Simulation summary

Ga<sub>3</sub>PAs<sub>2</sub> (P3m1, trigonal)
functional: PET-OMAD-S (machine-learned potential)
elastic modulus C<sub>44</sub>: 33.54 GPa

AlGa<sub>2</sub>In<sub>3</sub>N<sub>6</sub> (P3m1, trigonal), +3% shear strain between [11-20] and [1-100]
functional: PBEsol
mean nearest-neighbour (NN) spacing: 1.989 angstrom
minimum distance from N to its nearest neighbors: 1.868 angstrom
maximum first-shell bond length around nitrogen: 2.180 angstrom